First-principles data

| formula | space group | system | method | remark | result |
|---|---|---|---|---|---|
| Ni3 P4 Ru1 Y2 | P-4m2, No. 115 | neutral vacant P site (VP) (site 1 of 3), supercell of 30 atoms | hybrid DFT (HSE06) | - | density of states within about 0.4 eV of the Fermi level 0.344 states/eV per atom |
| YAg5Al7 | C2 | neutral Ag vacancy (next to 4 Ag and 6 Al), 26-atom cell | hybrid DFT (HSE06) | - | density of states within about 0.4 eV of the Fermi level 0.231 states/eV per atom |
| Cd1 Cu1 Ti4 | Pmmn, No. 59 | - | EV93 | - | density of states within about 0.4 eV of the Fermi level 0.811 states/eV per atom |
| Ba2 La1 O6 Ta1 | R-3, No. 148 | Pt-for-Ta substitution (PtTa), 1 of 4 replaced | DFT (LDA) | - | net spin moment of the cell 0.999 μB; largest spin moment on one atom 0.409 μB |
| TlCdInBr6 | - | (11-20) film, about 10 Å thick, with I for the outermost Br | hybrid DFT (HSE06) | - | ionization potential 7.14 eV |
| geikielite (magnesium metatitanate) | R-3, No. 148 | Na-for-Mg substitution (NaMg), 1 of 8 replaced | hybrid DFT (HSE06) | doubtful: it includes the strain energy of another functional's geometry | substitution energy 5.42 eV |
| Y2HfO5 | C2/c | Ta substituting for Hf, 1 in 4 | DFT-PBEsol | - | substitution energy 3.03 eV |
| Ac1 N4 V1 Zn2(100) surface | I-42m, No. 121 | 10.7 Å thick | SevenNet-0 (machine-learned potential) | - | surface energy 0.95 J/m² |
| Mg1 Se2 Sr1(11-20) surface | R-3m, No. 166 | 10.3 Å thick | hybrid DFT (HSE06) | - | ionization potential 4.74 eV |
| fluorite-type PtSn2 | Fm-3m | Be substituting for Pt, 1 in 8 | MACE-MPA-0 (machine-learned potential) | - | substitution energy 2.44 eV |
| Al4Zr2C5 | R-3m | Bi substituting for Zr, 1 in 6 | MS-PBEl | doubtful: it includes the strain energy of another functional's geometry | substitution energy 6.99 eV |
| Bi1 Ca1 I1 O2(110) surface | Cmcm, No. 63 | 5.2 Å thick | DFT (LDA) | - | electron affinity 2.29 eV |
| Al2 Pd1(110) surface | Fm-3m, No. 225 | 10.4 Å thick | DFT-PBEsol | - | surface energy 1.45 J/m² |
| Ca2 Cu2 Sr1 | Cc, No. 9 | neutral antisite Cu on the Ca sublattice (CuCa) (3-fold site), 30-atom cell, chemical potentials of the pure elements | PET-MAD-S 1.6 (machine-learned potential) | - | defect formation energy 1.16 eV |
| Ga5 In1 Mg6(010) surface | C2/m, No. 12 | 12.9 Å thick | HSEsol | - | theoretical band gap 0.00 eV |
| Ag2 Bi1 F8 Sr1 | P-1, No. 2 | neutral native Ag interstitial (Ag_i), supercell of 36 atoms | hybrid DFT (HSE06) | doubtful: the average over energy may be far from the value at the Fermi level itself, and can even change the other way | density of states within about 0.4 eV of the Fermi level 0.356 states/eV per atom |
| CsCrTe2 | R-3m | neutral Te-on-Cr antisite, 28-atom cell | DFT-PBEsol | - | net spin moment of the cell 19 μB; largest spin moment on one atom 3.154 μB |
| Mn1 Se4 Sn1 | C2/m, No. 12 | neutral vacant Se site (VSe) (next to 2 Mn and 1 Sn), 36-atom cell, chemical potentials of the pure elements | PET-OMat-S (machine-learned potential) | doubtful: it includes the strain energy of another functional's geometry | defect formation energy 0.88 eV |
| MnCuPt8Pd6 | Cmmm | - | DFT-PBEsol | - | density 16.62 g/cm³; mean distance to the nearest neighbour 2.712 Å; lattice constant a 5.453 Å; lattice constant b 15.57 Å; lattice constant c 5.453 Å; mean distance from Mn to its 12 nearest neighbours 2.714 Å |
| Zn2SiO4 | I-42d | Bi substituting for Zn, 1 in 8 | r2SCAN+rVV10 | - | substitution energy 3.91 eV |
| Co8 Nb3 Ta1 | P3m1, No. 156 | neutral antisite Co on the Nb sublattice (CoNb) (next to 12 Co, 3 Nb and 1 Ta), 36-atom cell, chemical potentials of the pure elements | MS-PBEl | doubtful: it includes the strain energy of another functional's geometry | defect formation energy -0.15 eV |
| As3 Si1 Ti2 | P-4m2, No. 115 | - | DFT (r2SCAN) | - | lattice constant a 3.520 Å; lattice constant c 7.814 Å |
| Ge5 La1 | Immm, No. 71 | neutral O in an interstitial position (O_i), supercell of 24 atoms | hybrid DFT (HSE06) | - | density of states within about 0.4 eV of the Fermi level 0.331 states/eV per atom |
| Ba1 Br1 H1 O1(010) surface | Pnma, No. 62 | 8.6 Å thick | hybrid DFT (HSE06) | - | ionization potential 7.14 eV |
| Ca1 O6 Sr1 Ti2 | I-42m, No. 121 | neutral vacant Ti site (VTi), 40-atom cell, chemical potentials of the pure elements | SCAN | doubtful: it includes the strain energy of another functional's geometry | defect formation energy 16.48 eV |
| Co1 Mo1 Ru2 | P-6m2, No. 187 | - | DFT (r2SCAN) | - | lattice constant a 2.714 Å; lattice constant c 8.473 Å; density 10.97 g/cm³; mean distance to the nearest neighbour 2.607 Å; shortest distance between two atoms 2.580 Å |
| As1 Mg1 P1 Si1(010) surface | Cc, No. 9 | 8.3 Å thick | hybrid DFT (HSE06) | - | theoretical band gap 1.54 eV |
| Cu1 S1 Sc1 Se2 Sr1(110) surface | Cmcm, No. 63 | 3.7 Å thick | DFT-PBEsol | - | ionization potential 4.81 eV |
| Se5 Si1 Y5 | C2/m, No. 12 | - | DFT-PBEsol | - | lowest optical phonon at the zone centre (negative if imaginary) 63.33 cm⁻¹ |
| Cu2 Ga2 Sc1 Y1 | P-3m1, No. 164 | - | PET-MAD-S 1.6 (machine-learned potential) | without LO-TO splitting | top optical phonon 231 cm⁻¹ |
| Ti2Ga | Cmcm | (001) surface, 4.5 Å film | hybrid DFT (HSE06) | doubtful: it includes the strain energy of another functional's geometry | surface energy 2.05 J/m² |
| PbS2 | - | (010) film, about 10 Å thick, with Ge for the outermost Pb | rMS-RPBEl | - | ionization potential 4.47 eV |